compound & symmetry & case & functional & remark & ΔE$_{sub}$ [eV] \\
\hline
CdHg3Te4 & Pmn21 & Sb substituting for Te (site 2 of 3), 1 in 16 & HSE06 hybrid DFT & - & 1.4 \\
Ru$_{3}$CuAl$_{6}$ & C2, #5 & Fe$_\text{Cu}$ center, 1/4 substitution & rev-vdW-DF2 & doubtful: it includes the strain energy of another functional's geometry & -0.8 \\
MgP2 & Pna21 & Se substituting for P (site 2 of 2), 1 in 16 & r2SCAN+D3(BJ)-ATM & - & 0.7 \\
SrMo$_{6}$Se$_{8}$ & R$\bar{3}$, #148 & Ti$_\text{Mo}$ center, 1/12 substitution & r2SCAN meta-GGA & - & -1.2 \\
TlTe & C2/c & Bi substituting for Tl, 1 in 16 & r2SCAN meta-GGA & doubtful: the k-mesh, or the interpolation on it, may be too coarse & 0.5 \\
Ni$_{2}$InBi & P$\bar{6}$m2, #187 & Sb$_\text{Bi}$ center (site 1 of 2), 1/9 substitution & DFT (PBEsol) & - & -0.7 \\
SrCa$_{2}$Zn$_{2}$ & C2/m, #12 & Na$_\text{Sr}$ center, 1/5 substitution & r2SCAN meta-GGA & - & 0.3 \\
Mo3S4 & R-3 & In substituting for Mo, 1 in 12 & DFT (PBEsol) & - & 2.7 \\
Na$_{2}$Ba$_{2}$UO$_{2}$S$_{4}$ & P$\bar{1}$, #2 & P$_\text{O}$ center, 1/6 substitution & DFT (PBEsol) & - & 6.0 \\
ScV$_{4}$Al$_{8}$ & I4/mmm, #139 & Ga$_\text{Al}$ center (10-fold site), 1/16 substitution & r2SCAN+SOC & - & -0.1 \\
Ba2LaTaO6 & R-3 & Lu substituting for Ba, 1 in 8 & DFT-LDA & doubtful: it includes the strain energy of another functional's geometry & 1.3 \\
CaB$_{12}$Sn & Fm$\bar{3}$m, #225 & C$_\text{B}$ center, 1/48 substitution & DFT (PBEsol) & - & 0.6 \\
SrY$_{2}$Sn$_{9}$ & P4/mmm, #123 & Hf$_\text{Y}$ center, 1/4 substitution & r2SCAN+SOC & - & 2.0 \\
Sn$_{2}$Ge$_{7}$Si$_{3}$ & Cm, #8 & Al$_\text{Sn}$ center (next to 3 Ge and 1 Si), 1/6 substitution & MACE-MPA-0 (machine-learned potential) & - & -0.1 \\
InGeGaTe$_{3}$ & P3m1, #156 & Si$_\text{Ga}$ center, 1/4 substitution & PET-OMAD-S (machine-learned potential) & - & 0.7 \\
CdCo$_{2}$F$_{6}$ & P$\bar{3}$1m, #162 & Al$_\text{Co}$ center, 1/6 substitution & r2SCAN+rVV10 & - & -4.0 \\
CsMg2Cd2As3 & Pmmm & Ga substituting for Cd, 1 in 8 & DFT (PBEsol) & doubtful & 0.3 \\
Cu$_{3}$Sn & P6$_{3}$/mmc, #194 & Ir$_\text{Sn}$ center, 1/6 substitution & DFT (PBEsol) & doubtful & 0.9 \\
Ga$_{4}$Al$_{3}$P$_{7}$ & R3, #146 & As$_\text{P}$ center (site 3 of 3), 1/21 substitution & MACE-MPA-0 (machine-learned potential) & - & 0.2 \\
TiCoSi & P$\bar{6}$2m, #189 & Ag$_\text{Ti}$ center, 1/9 substitution & r2SCAN+SOC & doubtful: it includes the strain energy of another functional's geometry & 2.9 \\
Mn$_{2}$Co$_{21}$B$_{6}$ & Fm$\bar{3}$m, #225 & Ga$_\text{B}$ center, 1/6 substitution & r2SCAN meta-GGA & - & 2.3 \\
hcp ruthenium metal & - & substitutional vanadium atom, 1/36 substitution & r2SCAN+SOC & doubtful: it includes the strain energy of another functional's geometry & -0.7 \\
Mn$_{3}$N$_{2}$ (manganese(II) nitride) & I4/mmm, #139 & Ag$_\text{Mn}$ center (5-fold site), 1/24 substitution & DFT (PBEsol) & - & 3.1 \\
Ag$_{2}$Zn$_{5}$Al & I4/mmm, #139 & In$_\text{Zn}$ center (next to 4 Ag, 2 Al and 6 Zn), 1/20 substitution & HSE06 hybrid DFT & - & 0.4 \\